First-principles data

vdW-DF3-opt2 predicts that PbSn2As2 [R-3m] has a density of 7.35 g/cm3, an energy relative to the most stable decomposition products of -10 meV/atom and an electronic DOS g(E_F) of 0.29 per eV per atom.
DFT (r2SCAN) predicts that Co2P [Fm-3m] has a density of 7.43 g/cm3, an energy relative to the most stable decomposition products of -95 meV/atom, an E_coh of 4.73 eV/atom and an electronic DOS g(E_F) of 0.44 per eV per atom. When Co2P (Pnma) is measured, the density is 7.55 g/cm³ (theoretical density).
r2SCAN+rVV10 predicts that Mo2TcU8V [P6mm] has a density of 17.81 g/cm3, an E_coh of 6.00 eV/atom and an electronic DOS g(E_F) of 1.287 per eV per atom.
DFT (r2SCAN) gives Al2B2Ba3F2O10Ti [Amm2] a density of 4.96 g/cm3, an energy relative to the most stable decomposition products of 65 meV/atom and an E_coh of 6.29 eV/atom.
r2SCAN+U predicts that AsNi10O16Si2 [R-3m] has a density of 5.78 g/cm3, an energy relative to the most stable decomposition products of 58 meV/atom and an electronic DOS g(E_F) of 0.22 per eV per atom.
DFT (r2SCAN) predicts that rhombohedral AlLaO3 has a density of 6.51 g/cm3, an energy relative to the most stable decomposition products of -69 meV/atom and an E_coh of 6.83 eV/atom. In the lab, it shows a density of 6.51 g/cm³ (rhombohedral perovskite).
revTPSS predicts that InO3Rh [Pnma] has a density of 7.95 g/cm3.
r2SCAN+rVV10 gives ordered Rb0.25K0.5Na2.25Bi [P4/mmm] a density of 4.26 g/cm3, an energy relative to the most stable decomposition products of 7 meV/atom and an E_coh of 1.95 eV/atom.
DFT (r2SCAN) predicts that AgCuGeMgTe4 [I-4] has a density of 5.37 g/cm3, an energy relative to the most stable decomposition products of 13 meV/atom and an E_coh of 3.01 eV/atom.
DFT (r2SCAN) gives Ag5Au2C2Ti3 [P-3m1] a density of 9.99 g/cm3, an energy relative to the most stable decomposition products of 10 meV/atom, an E_coh of 4.64 eV/atom and an electronic DOS g(E_F) of 0.30 per eV per atom.
rev-vdW-DF2 gives KMg2PSb [P4/nmm] a density of 3.15 g/cm3, an energy relative to the most stable decomposition products of 109 meV/atom and an electronic DOS g(E_F) of 0.14 per eV per atom.
DFT (r2SCAN) predicts that NPt2Zr4 [Fd-3m] has a density of 10.43 g/cm3, an E_coh of 6.87 eV/atom and an electronic DOS g(E_F) of 0.196 per eV per atom.